Al2PbGeI2 (P3m1); PBE+D3(BJ); cell volume per atom 28 Å³ per atom